DFT results

BEEF-vdW run on Fe₂Pd₃Ni (space group C2/m) finished: density of states N(E) averaged over approximately EF ± 0.2 eV = 0.905 states/eV per atom, DOS spin polarization near EF = -71.07 %, maximum local spin moment = 3.019 μB
vdW-DF2 run on Tc₂P₃ (space group C2/m) finished: density of states N(E) averaged over approximately EF ± 0.2 eV = 0.297 states/eV per atom